DFT results

Ac₃InS₆ (No. 36), (110) surface plane by r²SCAN+rVV10 => surface formation energy 0.70 J m⁻²
MgRhP (No. 198), (111) surface plane by r²SCAN => surface formation energy 0.80 J m⁻²
CsYCdSe3 (Cmcm), (010) surface by r²SCAN+rVV10 => surface formation energy 0.32 J m⁻²
Mg2Ge2AsP3 (C2), (001) surface by r²SCAN => surface formation energy 0.87 J m⁻²
AgHg2InSe4 (I-42m), (101) surface by r²SCAN+rVV10 (remark: perhaps lowered by a distortion) => surface formation energy 0.35 J m⁻²
Hf2InN (P63/mmc), (10-10) surface by r²SCAN => surface formation energy 1.52 J m⁻²
DyIr₂Si₂ (No. 129), (103) surface plane by r²SCAN => surface formation energy 1.83 J m⁻²
SnPN₃ (No. 4), (010) surface plane by r²SCAN (remark: may be polar) => surface formation energy 1.22 J m⁻²
BiCuTe₂ (No. 156), (0001) surface plane by r²SCAN => surface formation energy 0.14 J m⁻²
Zr5AlPb2 (I4/mcm), (110) surface by r²SCAN => surface formation energy 1.37 J m⁻²
Ag₂HgSiTe₃Se (No. 8), (010) surface plane by r²SCAN+rVV10 => surface formation energy 0.44 J m⁻²
CsCl-type ScPd, (110) surface plane by r²SCAN => surface formation energy 1.28 J m⁻²